{"formula": "MgZn2O3", "sg": "Cmc21", "case": "-3% biaxial strain in the (001) plane", "xc": "PBE+D3(BJ)", "effective mass of electrons [m0]": 0.23}
{"formula": "In₂GeSiO₇", "sg": "Cm", "xc": "GGA-PBEsol", "formation enthalpy [eV/atom]": -1.99}